DFT results

Q: What does r2SCAN give for Sc2CrFeC4 (P-6m2)?
A: The maximum local magnetic moment is 2.16 Bohr magnetons, the saturation magnetic polarisation J_s is 0.00 T, the absolute value of the spin polarization at E_F is 0.00 % and the lowest energy among non-FM spin configurations, referenced to FM is -43 meV per magnetic atom.

Task: estimate the r2SCAN result for Li2BiIO5 (P-1).
Answer: ΔH_f -1.27 eV/atom

Q: What does r²SCAN+rVV10 give for zinc blende lithium bromide?
A: The theoretical density is 2.95 g/cm^3, the energy above the convex hull of competing phases is 16 meV/atom and the cohesion energy is 3.27 eV/atom.
When LiBr (Fm-3m) is measured, the cohesive energy is 614 kJ/mol (heats of formation). When LiBr (NaCl type, Fm-3m) is measured, the density is 3.463 g/cm³.

Task: estimate the r2SCAN result for tetragonal Mn₁₁Pd₂₁ (P4/mmm).
Answer: modulus of rigidity 60 GPa and elastic modulus 158 GPa